DFT results

formula & system & method & remark & ¹⁷O C_Q [MHz] \\
\hline
amorphous In-Ga-Zn-O (In:Ga:Zn = 1:2:1) & O atom (bonded to 2 In and 1 Ga at 1.79 to 2.20 Å), no defects, quench #1 & LAK on r2SCAN geometries & such values missed their lab check; a learned potential made the glass & 5.25 \\
amorphous In-Zn-O with In:Zn = 1:2 & O atom (bonded to 3 In; 3.92 Å from the defect) at interstitial H (charge -1; as a hydroxyl; nearest metals Zn at 2.5 Å, Zn at 2.5 Å, Zn at 2.7 Å, In at 2.9 Å and Zn at 3.1 Å) & HSE06 on r2SCAN geometries & such values missed their lab check; a learned potential made the glass; it may ionize in a larger cell; metals trap two of the electrons, and in HSE06 such forms are almost never as stable as charge +1; includes a lasting rearrangement of the glass & 5.60 \\
amorphous InGaZnO4 with a low mass density of 4.75 g cm⁻³ & O atom (bonded to 2 In and 2 Zn; 3.17 Å from the defect) at an O vacancy (charge +2; the missing O was bonded to 2 In, 1 Ga and 1 Zn; nearest metals Ga at 2.1 Å, In at 2.2 Å, In at 2.7 Å, Zn at 2.9 Å and Ga at 3.1 Å) & HSE06 on r2SCAN geometries & such values missed their lab check; a learned potential made the glass; includes a lasting rearrangement of the glass & -2.28 \\
Ga2O3 in the amorphous state & O atom (bonded to 3 Ga; 3.96 Å from the defect) at interstitial H (charge -1; as H on metal; nearest metals Ga at 1.6 Å, Ga at 2.1 Å, Ga at 2.8 Å, Ga at 2.8 Å and Ga at 3.5 Å) & HSE06 on r2SCAN geometries & such values missed their lab check; a learned potential made the glass; usually not the lowest form at this charge & 6.17 \\